DFT results

Crystal & Theory & Remark & Closest Si(ads)–Ir(surf) contact [Å] & d_Si–Si of the adsorbed species [Å] \\
\hline
Si$_2$ adsorbed on the Ir(211) surface & rev-vdW-DF2 & some starts fell apart, so it may be short-lived & 2.35 & 2.43 \\